Calculated properties

tetragonal intermetallic Pd5InSn [No. 123] by r²SCAN => N(EF) 0.26 per eV per atom
orthorhombic silver zinc antimonide (Ag14ZnSb) [No. 38] by r²SCAN => N(EF) 0.24 per eV per atom
Cr2FeGe [Ama2] by r²SCAN => N(EF) 0.54 per eV per atom
monoclinic intermetallic Ca4Pt2In5 [No. 10] by r²SCAN => N(EF) 0.47 per eV per atom
E-Al18Cr2Mg3 by r²SCAN => N(EF) 0.31 per eV per atom
hexagonal thulium cobalt phosphide (Tm2Co12P7) [No. 174] by r²SCAN => N(EF) 0.38 per eV per atom
orthorhombic SnAl2Pt2RhY3 [No. 38] by r²SCAN => N(EF) 0.76 per eV per atom
tetragonal intermetallic CoPd2Al3 [No. 123] by r²SCAN => N(EF) 0.33 per eV per atom
ZrNiZn [P-62m] by r²SCAN => N(EF) 0.65 per eV per atom
orthorhombic intermetallic TaMn12 [No. 42] by r²SCAN => N(EF) 0.63 per eV per atom
monoclinic copper gallium selenide (Cu2GaSe3) [No. 9] by r²SCAN => N(EF) 0.47 per eV per atom
triclinic intermetallic CaLa7Y4 [No. 2] by r²SCAN => N(EF) 1.05 per eV per atom
tetragonal niobium aluminum antimonide (Nb4AlSb2) [No. 140] by r²SCAN => N(EF) 0.29 per eV per atom
monoclinic gold gallium silicide (AuGaSi) [No. 12] by r²SCAN => N(EF) 0.29 per eV per atom
monoclinic intermetallic Mg2Pd8Ag [No. 12] by r²SCAN => N(EF) 0.69 per eV per atom
orthorhombic intermetallic YPd2Cu2Ag [No. 44] by r²SCAN => N(EF) 0.26 per eV per atom
monoclinic palladium hafnium telluride (Pd2HfTe3) [No. 11] by r2SCAN+rVV10 => N(EF) 0.63 per eV per atom
orthorhombic cobalt boride (Co3B) [No. 63] by r²SCAN => N(EF) 0.80 per eV per atom
trigonal TaSeS [No. 164] by r2SCAN+rVV10 => N(EF) 0.45 per eV per atom
tetragonal intermetallic Mg2PdCu [No. 123] by r²SCAN => N(EF) 0.33 per eV per atom
orthorhombic intermetallic La2Zn5Al3 [No. 72] by r²SCAN => N(EF) 0.32 per eV per atom
orthorhombic intermetallic ScZr2In3 [No. 65] by r²SCAN => N(EF) 0.52 per eV per atom
La2PdSn3 [Pmm2] by r²SCAN => N(EF) 0.34 per eV per atom
monoclinic intermetallic Ti3TaNb [No. 12] by r²SCAN => N(EF) 1.20 per eV per atom
tetragonal Ni9Ge2Sb [No. 123] by r²SCAN => N(EF) 0.32 per eV per atom
orthorhombic intermetallic Ca6IrZn [No. 38] by r²SCAN => N(EF) 0.67 per eV per atom
tetragonal intermetallic NiPd12Pt3 [No. 123] by r²SCAN => N(EF) 1.30 per eV per atom
BaFe2Si2 [I4/mmm] by r²SCAN => N(EF) 0.36 per eV per atom
cubic intermetallic ZrCo4Zn [No. 216] by r²SCAN => N(EF) 1.15 per eV per atom
D019 PtCo3 by r²SCAN => N(EF) 0.49 per eV per atom
orthorhombic intermetallic Ag5Ga3 [No. 71] by r²SCAN => N(EF) 0.21 per eV per atom
Cr2Pt8P [P4/mmm] by r²SCAN => N(EF) 0.90 per eV per atom